Computed values

Compound, Symmetry, Method, Result
Sc₂Mo, C2/m, DFT-r2SCAN, average QTAIM charge of Sc 0.89 e; average QTAIM charge of Mo -1.79 e
Fr2PtS2, Immm, r2SCAN+rVV10, average QTAIM charge of Fr 0.78 e; average QTAIM charge of Pt 0.07 e; average QTAIM charge of S -0.81 e
BiInS₃, Pnma, r2SCAN+rVV10, average QTAIM charge of Bi 1.35 e; average QTAIM charge of In 1.44 e; average QTAIM charge of S -0.93 e
Pd7InP2, I4/mmm, DFT-r2SCAN, average QTAIM charge of Pd -0.12 e; average QTAIM charge of In 0.82 e; average QTAIM charge of P 0.02 e
Tl₂BeCl₄, P2₁/m, r2SCAN+rVV10, average QTAIM charge of Tl 0.77 e; average QTAIM charge of Be 1.72 e; average QTAIM charge of Cl -0.82 e
Sc₆GaTe₅, C2/m, r2SCAN+rVV10, average QTAIM charge of Sc 1.53 e; average QTAIM charge of Ga -2.13 e; average QTAIM charge of Te -1.41 e
YMgInS₄, Imma, DFT-r2SCAN, average QTAIM charge of Y 2.05 e; average QTAIM charge of Mg 1.71 e; average QTAIM charge of In 1.41 e; average QTAIM charge of S -1.29 e
Cu₃PtO₆, P1, r2SCAN+U, average QTAIM charge of Cu 1.33 e; average QTAIM charge of Pt 1.74 e; average QTAIM charge of O -0.95 e
Cu₂HfIn, P6₃/mmc, DFT-r2SCAN, average QTAIM charge of Cu -0.73 e; average QTAIM charge of Hf 1.56 e; average QTAIM charge of In -0.09 e
CeCdPa₂O₈, I4̄m2, DFT-r2SCAN, average QTAIM charge of Ce 2.41 e; average QTAIM charge of Cd 1.42 e; average QTAIM charge of Pa 2.99 e; average QTAIM charge of O -1.22 e
ordered Mg₀.₅Zn₁.₅Au, Immm, DFT-r2SCAN, average QTAIM charge of Mg 1.62 e; average QTAIM charge of Au -1.23 e; average QTAIM charge of Zn 0.28 e
C₁₂H₁₄F₃NO₄SSn, P1̄, r2SCAN+rVV10, average QTAIM charge of F -0.67 e